[PET-MAD-S 1.6 (machine-learned potential)] Mo8Pd [I4/mmm]: elastic modulus C44 = 84.65 GPa, ν_H = 0.326, aggregate compressional wave velocity V_P = 5.370 km s⁻¹, polycrystalline transverse sound velocity = 2.731 km s⁻¹, Debye temperature from elastic constants = 363.2 K
[vdW-DF2] HfPdCuGa [F-43m]: elastic modulus C44 = 31.04 GPa, ν_H = 0.457
[PET-OMat-S (machine-learned potential)] Al5P4As [I-4]: elastic modulus C44 = 58.29 GPa, ν_H = 0.260, empirically estimated Vickers hardness = 6.864 GPa, aggregate compressional wave velocity V_P = 7.354 km s⁻¹, polycrystalline transverse sound velocity = 4.187 km s⁻¹, Debye temperature from elastic constants = 499.3 K
[PET-MAD-S 1.6 (machine-learned potential)] AgIn2BiI6 [R3]: elastic modulus C44 = 4.32 GPa, ν_H = 0.415, aggregate compressional wave velocity V_P = 2.023 km s⁻¹, polycrystalline transverse sound velocity = 0.770 km s⁻¹, Debye temperature from elastic constants = 75.05 K
[PBEsol] SrCaAuAg [F-43m]: elastic modulus C44 = 18.93 GPa, free-carrier plasma energy averaged over all directions = 5.750 eV, orientationally averaged ρλ figure of merit = 10.48 10⁻¹⁶ Ω m², ν_H = 0.322, aggregate compressional wave velocity V_P = 3.084 km s⁻¹, polycrystalline transverse sound velocity = 1.579 km s⁻¹
[MACE-MPA-0 (machine-learned potential)] Cs2RbI3 [P-3m1]: elastic modulus C44 = 6.67 GPa, ν_H = 0.299, aggregate compressional wave velocity V_P = 2.185 km s⁻¹, polycrystalline transverse sound velocity = 1.170 km s⁻¹, Debye temperature from elastic constants = 101.6 K
[PET-OMat-S (machine-learned potential)] Na2ThSb2 [P-3m1]: elastic modulus C44 = 19.41 GPa, ν_H = 0.262, aggregate compressional wave velocity V_P = 3.305 km s⁻¹, polycrystalline transverse sound velocity = 1.876 km s⁻¹, Debye temperature from elastic constants = 195.4 K
[LDA] face-centered cubic palladium: elastic modulus C44 = 78.91 GPa, ν_H = 0.385, aggregate compressional wave velocity V_P = 4.918 km s⁻¹, polycrystalline transverse sound velocity = 2.128 km s⁻¹, Debye temperature from elastic constants = 295.6 K; vs experiment: C44 71.7 GPa (single crystal, 300 K, adiabatic), Poisson's ratio 0.39 (fcc, 298 K, annealed), longitudinal speed of sound 4540 m/s (fcc, 293 K), transverse speed of sound 1.9 km/s (fcc), Debye temperature 274 K (bulk value)
[SevenNet-0+D3(BJ) (machine-learned potential)] TiAs2O6Cl2 [P-3]: elastic modulus C44 = 7.68 GPa, ν_H = 0.141
[SevenNet-l3i5 (machine-learned potential)] CsK2Br3 [P-3m1]: elastic modulus C44 = 8.32 GPa, ν_H = 0.299, aggregate compressional wave velocity V_P = 2.559 km s⁻¹, polycrystalline transverse sound velocity = 1.371 km s⁻¹, Debye temperature from elastic constants = 131.3 K
[HSE06] Ba2VO4 [I4/mmm]: elastic modulus C44 = 37.40 GPa, maximum atom-resolved spin moment = 0.843 Bohr magnetons, ν_H = 0.272, aggregate compressional wave velocity V_P = 5.256 km s⁻¹, polycrystalline transverse sound velocity = 2.939 km s⁻¹, Debye temperature from elastic constants = 394.6 K
[PET-OMAD-S (machine-learned potential)] ScPd2Ga [P4/mmm]: elastic modulus C44 = 37.95 GPa, ν_H = 0.392, aggregate compressional wave velocity V_P = 4.370 km s⁻¹, polycrystalline transverse sound velocity = 1.840 km s⁻¹, Debye temperature from elastic constants = 246.5 K